Simulation summary

Calculations on TaNbS3 (Cmc21) with r2SCAN meta-GGA yield a density of 6.67 g/cm³, a cohesive energy of 5.91 eV/atom and a states at Fermi level of 0.106 per eV per atom.

In the lab, Cd(NH3)2Cl2 (Cmmm) shows a formation enthalpy of -152 kcal/mol (298 K). Calculations on Cd(NH₃)₂Cl₂ (C2/m) with r2SCAN+rVV10 yield an energy of formation of -0.74 eV per atom.

With r2SCAN meta-GGA, we obtain for the (012) surface plane of Ca₂NiSi₃ (Fmmm) (spin polarization neglected) a work function of 3.78 eV.

Calculations on Mg₂Sc₂Te₅ (P6₃/mmc) with r2SCAN+rVV10 yield an energy of formation of -1.22 eV per atom.

With r2SCAN+rVV10, we obtain for HgSn₁₅S₁₆ (Cmc2₁) a bulk modulus of 30 GPa.

Calculations on GaVO₄ (C2/m) with HSE06 hybrid DFT yield a theoretical band gap of 3.51 eV.

With HSE06 hybrid DFT, we obtain for K₂AgP (Cmcm) a theoretical least direct gap of 1.94 eV and a theoretical band gap with spin-orbit coupling of 1.83 eV.

Calculations on Mo₄TcAs₄ (I4/m) with r2SCAN+rVV10 yield an energy of formation of -0.28 eV per atom.